First-principles data

## amorphous HfO2, OH-terminated at 6.7 per nm², recoil ejection of H from the surface, T = 0 K, cell area A = 1.19 nm², outward recoil ⊥ surface, outermost H bound to 1 surface O
r2SCAN molecular dynamics results
remark: not checked against measurements; a weaker kick sends it skimming sideways, and might free it in the end; a learned potential made the glass; from the kinematics of one elastic head-on hit from behind, so not a sputtering threshold
minimum He ion energy to give the threshold recoil: 9.36 eV
minimum Ne ion energy to give the threshold recoil: 33.2 eV
minimum Ar ion energy to give the threshold recoil: 62.6 eV
minimum Kr ion energy to give the threshold recoil: 128 eV
minimum Xe ion energy to give the threshold recoil: 199 eV
minimum electron energy to give the threshold recoil: 2.76 keV